DFT results

We ran hybrid DFT (HSE06) on MAX-phase Ti2GeC (after r2SCAN structural relaxation) and found that its ballistic-limit conductance per cross-sectional area, current crossing the (0001) plane is 0.470 ×10¹⁵ S/m², its ballistic-limit conductance per cross-sectional area, current crossing the (10-10) plane is 0.618 ×10¹⁵ S/m², its ballistic-limit conductance per cross-sectional area, current crossing the (11-20) plane is 0.622 ×10¹⁵ S/m² and its ballistic-limit conductance per cross-sectional area, current crossing the (10-11) plane is 0.629 ×10¹⁵ S/m².
We ran hybrid DFT (HSE06) on Y2AlGe3 [Pnma, orthorhombic] (r2SCAN-relaxed structure, b < a < c) and found that its ballistic-limit conductance per cross-sectional area, current crossing the (111) plane is 0.270 ×10¹⁵ S/m².
We ran r2SCAN + spin-orbit coupling on LuNi4As2 [P42/mnm, tetragonal] (after r2SCAN structural relaxation) and found that its ballistic-limit conductance per cross-sectional area, current crossing the (001) plane is 0.562 ×10¹⁵ S/m², its ballistic-limit conductance per cross-sectional area, current crossing the (100) plane is 0.328 ×10¹⁵ S/m², its ballistic-limit conductance per cross-sectional area, current crossing the (110) plane is 0.343 ×10¹⁵ S/m², its ballistic-limit conductance per cross-sectional area, current crossing the (101) plane is 0.525 ×10¹⁵ S/m² and its ballistic-limit conductance per cross-sectional area, current crossing the (111) plane is 0.499 ×10¹⁵ S/m².
We ran hybrid DFT (HSE06) on cherepanovite (rhodium monoarsenide) (r2SCAN-relaxed structure, b < a < c) and found that its ballistic-limit conductance per cross-sectional area, current crossing the (001) plane is 0.406 ×10¹⁵ S/m², its ballistic-limit conductance per cross-sectional area, current crossing the (100) plane is 0.265 ×10¹⁵ S/m², its ballistic-limit conductance per cross-sectional area, current crossing the (010) plane is 0.361 ×10¹⁵ S/m², its ballistic-limit conductance per cross-sectional area, current crossing the (110) plane is 0.345 ×10¹⁵ S/m², its ballistic-limit conductance per cross-sectional area, current crossing the (101) plane is 0.345 ×10¹⁵ S/m² and its ballistic-limit conductance per cross-sectional area, current crossing the (011) plane is 0.385 ×10¹⁵ S/m².
We ran LAK on BaPd2P4 [I4/mmm] (r2SCAN structure) and found that its ballistic-limit conductance per cross-sectional area, current crossing the (001) plane is 0.191 ×10¹⁵ S/m², its ballistic-limit conductance per cross-sectional area, current crossing the (100) plane is 0.223 ×10¹⁵ S/m², its ballistic-limit conductance per cross-sectional area, current crossing the (110) plane is 0.240 ×10¹⁵ S/m², its ballistic-limit conductance per cross-sectional area, current crossing the (101) plane is 0.217 ×10¹⁵ S/m² and its ballistic-limit conductance per cross-sectional area, current crossing the (111) plane is 0.225 ×10¹⁵ S/m².
We ran r2SCAN + spin-orbit coupling on L12 NbRh3 (after r2SCAN structural relaxation) and found that its ballistic-limit conductance per cross-sectional area, current crossing the (001) plane is 0.804 ×10¹⁵ S/m², its ballistic-limit conductance per cross-sectional area, current crossing the (110) plane is 0.773 ×10¹⁵ S/m² and its ballistic-limit conductance per cross-sectional area, current crossing the (111) plane is 0.783 ×10¹⁵ S/m².
We ran DFT-PBEsol on Y3WB7 [Cmcm] (r2SCAN structure, axes a < c < b) and found that its ballistic-limit conductance per cross-sectional area, current crossing the (111) plane is 0.124 ×10¹⁵ S/m².
When hafnium indium carbide MAX phase (after r2SCAN structural relaxation) is calculated with hybrid DFT (HSE06), the ballistic-limit conductance per cross-sectional area, current crossing the (0001) plane is 0.145 ×10¹⁵ S/m², the ballistic-limit conductance per cross-sectional area, current crossing the (10-10) plane is 0.439 ×10¹⁵ S/m², the ballistic-limit conductance per cross-sectional area, current crossing the (11-20) plane is 0.417 ×10¹⁵ S/m² and the ballistic-limit conductance per cross-sectional area, current crossing the (10-11) plane is 0.435 ×10¹⁵ S/m².
We ran DFT (r2SCAN) on Hf6CoBi2 [P-62m, hexagonal] (after r2SCAN structural relaxation) and found that its ballistic-limit conductance per cross-sectional area, current crossing the (0001) plane is 0.722 ×10¹⁵ S/m², its ballistic-limit conductance per cross-sectional area, current crossing the (10-10) plane is 0.183 ×10¹⁵ S/m², its ballistic-limit conductance per cross-sectional area, current crossing the (11-20) plane is 0.183 ×10¹⁵ S/m² and its ballistic-limit conductance per cross-sectional area, current crossing the (10-11) plane is 0.642 ×10¹⁵ S/m².
We ran LAK on LaRh3 [R-3m] (r2SCAN structure) and found that its ballistic-limit conductance per cross-sectional area, current crossing the (0001) plane is 0.530 ×10¹⁵ S/m², its ballistic-limit conductance per cross-sectional area, current crossing the (10-10) plane is 0.633 ×10¹⁵ S/m², its ballistic-limit conductance per cross-sectional area, current crossing the (11-20) plane is 0.650 ×10¹⁵ S/m² and its ballistic-limit conductance per cross-sectional area, current crossing the (10-11) plane is 0.629 ×10¹⁵ S/m².
We ran DFT (r2SCAN) on LaRhGe2 [Cmcm, orthorhombic] (after r2SCAN structural relaxation, unit cell with c < a < b) and found that its ballistic-limit conductance per cross-sectional area, current crossing the (001) plane is 0.640 ×10¹⁵ S/m², its ballistic-limit conductance per cross-sectional area, current crossing the (100) plane is 0.561 ×10¹⁵ S/m², its ballistic-limit conductance per cross-sectional area, current crossing the (010) plane is 0.260 ×10¹⁵ S/m², its ballistic-limit conductance per cross-sectional area, current crossing the (110) plane is 0.549 ×10¹⁵ S/m², its ballistic-limit conductance per cross-sectional area, current crossing the (101) plane is 0.596 ×10¹⁵ S/m² and its ballistic-limit conductance per cross-sectional area, current crossing the (011) plane is 0.626 ×10¹⁵ S/m².
When L10 TiIr (after r2SCAN structural relaxation) is calculated with hybrid DFT (HSE06) (remark: the lattice has imaginary phonons at 295 K in one or more functionals), the ballistic-limit conductance per cross-sectional area, current crossing the (001) plane is 1.07 ×10¹⁵ S/m², the ballistic-limit conductance per cross-sectional area, current crossing the (100) plane is 0.728 ×10¹⁵ S/m², the ballistic-limit conductance per cross-sectional area, current crossing the (110) plane is 0.745 ×10¹⁵ S/m², the ballistic-limit conductance per cross-sectional area, current crossing the (101) plane is 0.961 ×10¹⁵ S/m² and the ballistic-limit conductance per cross-sectional area, current crossing the (111) plane is 0.914 ×10¹⁵ S/m².
We ran LAK on Zr3Cu4Si6 [I4/mmm, tetragonal] (after r2SCAN structural relaxation) and found that its ballistic-limit conductance per cross-sectional area, current crossing the (001) plane is 0.167 ×10¹⁵ S/m², its ballistic-limit conductance per cross-sectional area, current crossing the (100) plane is 0.364 ×10¹⁵ S/m², its ballistic-limit conductance per cross-sectional area, current crossing the (110) plane is 0.338 ×10¹⁵ S/m², its ballistic-limit conductance per cross-sectional area, current crossing the (101) plane is 0.362 ×10¹⁵ S/m² and its ballistic-limit conductance per cross-sectional area, current crossing the (111) plane is 0.338 ×10¹⁵ S/m².
We ran LAK on YAgPb [P-62m] (r2SCAN structure) and found that its ballistic-limit conductance per cross-sectional area, current crossing the (0001) plane is 0.0912 ×10¹⁵ S/m², its ballistic-limit conductance per cross-sectional area, current crossing the (10-10) plane is 0.0531 ×10¹⁵ S/m², its ballistic-limit conductance per cross-sectional area, current crossing the (11-20) plane is 0.0529 ×10¹⁵ S/m² and its ballistic-limit conductance per cross-sectional area, current crossing the (10-11) plane is 0.0844 ×10¹⁵ S/m².
When Mg2Ru5B4 [Pbam, orthorhombic] (after r2SCAN structural relaxation, unit cell with c < a < b) is calculated with LAK, the ballistic-limit conductance per cross-sectional area, current crossing the (111) plane is 0.506 ×10¹⁵ S/m².
When CaCdGe [P-62m] (r2SCAN structure) is calculated with DFT (r2SCAN) (remark: its Fermi surface is small, so slight doping could change this greatly), the ballistic-limit conductance per cross-sectional area, current crossing the (0001) plane is 0.0297 ×10¹⁵ S/m², the ballistic-limit conductance per cross-sectional area, current crossing the (10-10) plane is 0.0233 ×10¹⁵ S/m², the ballistic-limit conductance per cross-sectional area, current crossing the (11-20) plane is 0.0232 ×10¹⁵ S/m² and the ballistic-limit conductance per cross-sectional area, current crossing the (10-11) plane is 0.0285 ×10¹⁵ S/m².
When Mo [Im-3m] is calculated with TASK (remark: not checked against measurements), the ballistic-limit conductance per cross-sectional area, current crossing the (001) plane is 1.26 ×10¹⁵ S/m², the ballistic-limit conductance per cross-sectional area, current crossing the (110) plane is 1.18 ×10¹⁵ S/m², the ballistic-limit conductance per cross-sectional area, current crossing the (111) plane is 1.23 ×10¹⁵ S/m² and the ⟨G/A⟩ in the ballistic limit, averaged over all plane normals is 1.23 ×10¹⁵ S/m².
We ran DFT (r2SCAN) on LaPdSn2 [Cmcm, orthorhombic] (crystal structure from r2SCAN, cell edges a, c, b in order of increasing length) and found that its ballistic-limit conductance per cross-sectional area, current crossing the (001) plane is 0.456 ×10¹⁵ S/m², its ballistic-limit conductance per cross-sectional area, current crossing the (100) plane is 0.422 ×10¹⁵ S/m², its ballistic-limit conductance per cross-sectional area, current crossing the (010) plane is 0.275 ×10¹⁵ S/m², its ballistic-limit conductance per cross-sectional area, current crossing the (110) plane is 0.418 ×10¹⁵ S/m², its ballistic-limit conductance per cross-sectional area, current crossing the (101) plane is 0.428 ×10¹⁵ S/m² and its ballistic-limit conductance per cross-sectional area, current crossing the (011) plane is 0.449 ×10¹⁵ S/m².
We ran hybrid DFT (HSE06) on NiAs-type lanthanum monoiodide (after r2SCAN structural relaxation) (remark: the structure isn't fully relaxed; without dispersion, so weakly bound layers or chains may lie too far apart) and found that its ballistic-limit conductance per cross-sectional area, current crossing the (0001) plane is 0.118 ×10¹⁵ S/m², its ballistic-limit conductance per cross-sectional area, current crossing the (10-10) plane is 0.197 ×10¹⁵ S/m², its ballistic-limit conductance per cross-sectional area, current crossing the (11-20) plane is 0.199 ×10¹⁵ S/m² and its ballistic-limit conductance per cross-sectional area, current crossing the (10-11) plane is 0.190 ×10¹⁵ S/m².
We ran DFT-PBEsol on Pt5SnP [P4/mmm, tetragonal] (after r2SCAN structural relaxation) (remark: the lattice has imaginary phonons at 295 K in one or more functionals) and found that its ballistic-limit conductance per cross-sectional area, current crossing the (001) plane is 0.476 ×10¹⁵ S/m², its ballistic-limit conductance per cross-sectional area, current crossing the (100) plane is 0.364 ×10¹⁵ S/m², its ballistic-limit conductance per cross-sectional area, current crossing the (110) plane is 0.397 ×10¹⁵ S/m², its ballistic-limit conductance per cross-sectional area, current crossing the (101) plane is 0.424 ×10¹⁵ S/m² and its ballistic-limit conductance per cross-sectional area, current crossing the (111) plane is 0.419 ×10¹⁵ S/m².
When TiRe [Pm-3m, cubic] is calculated with DFT (r2SCAN) (remark: not checked against measurements), the ballistic-limit conductance per cross-sectional area, current crossing the (001) plane is 1.22 ×10¹⁵ S/m², the ballistic-limit conductance per cross-sectional area, current crossing the (110) plane is 1.18 ×10¹⁵ S/m², the ballistic-limit conductance per cross-sectional area, current crossing the (111) plane is 1.19 ×10¹⁵ S/m² and the ⟨G/A⟩ in the ballistic limit, averaged over all plane normals is 1.20 ×10¹⁵ S/m².
We ran hybrid DFT (HSE06) on simple cubic antimony (after r2SCAN structural relaxation) (remark: without dispersion, so weakly bound layers or chains may lie too far apart; the lattice has imaginary phonons at 295 K in one or more functionals) and found that its ballistic-limit conductance per cross-sectional area, current crossing the (001) plane is 0.894 ×10¹⁵ S/m², its ballistic-limit conductance per cross-sectional area, current crossing the (110) plane is 1.06 ×10¹⁵ S/m² and its ballistic-limit conductance per cross-sectional area, current crossing the (111) plane is 1.17 ×10¹⁵ S/m².
We ran LAK on YRuSi [Pnma, orthorhombic] (r2SCAN-relaxed structure, b < a < c) and found that its ballistic-limit conductance per cross-sectional area, current crossing the (001) plane is 0.432 ×10¹⁵ S/m², its ballistic-limit conductance per cross-sectional area, current crossing the (100) plane is 0.306 ×10¹⁵ S/m², its ballistic-limit conductance per cross-sectional area, current crossing the (010) plane is 0.542 ×10¹⁵ S/m², its ballistic-limit conductance per cross-sectional area, current crossing the (110) plane is 0.488 ×10¹⁵ S/m², its ballistic-limit conductance per cross-sectional area, current crossing the (101) plane is 0.372 ×10¹⁵ S/m² and its ballistic-limit conductance per cross-sectional area, current crossing the (011) plane is 0.521 ×10¹⁵ S/m².
When Pt2Mo-type VNi2 is calculated with TASK (remark: not checked against measurements), the ballistic-limit conductance per cross-sectional area, current crossing the (001) plane is 0.604 ×10¹⁵ S/m², the ballistic-limit conductance per cross-sectional area, current crossing the (100) plane is 1.49 ×10¹⁵ S/m², the ballistic-limit conductance per cross-sectional area, current crossing the (010) plane is 1.18 ×10¹⁵ S/m², the ballistic-limit conductance per cross-sectional area, current crossing the (110) plane is 1.38 ×10¹⁵ S/m², the ballistic-limit conductance per cross-sectional area, current crossing the (101) plane is 1.42 ×10¹⁵ S/m² and the ballistic-limit conductance per cross-sectional area, current crossing the (011) plane is 1.09 ×10¹⁵ S/m².